Simulation summary

With DFT (PBE), we obtain for the (100) surface of GaAl4As5 in I-4 (9.0 Å film) a valence band maximum below the vacuum level of 4.90 eV.

Calculations on the (0001) ilmenite-type MgGeO3 surface (9.2-Å-thick slab) with DFT-LDA (remark: doubtful: it includes the strain energy of another functional's geometry) yield a surface energy of 1.29 J/m².

Calculations on SnPbSi4C5Ge in Cm with r2SCAN meta-GGA yield a volume per atom of 13.8 A^3/atom.

Calculations on a Pd substitutional on Cu (16-fold site) in cubic LuCu5 (1 out of 20) with DFT (PBEsol) (remark: doubtful: it includes the strain energy of another functional's geometry) yield a ΔE_sub of -1.11 eV.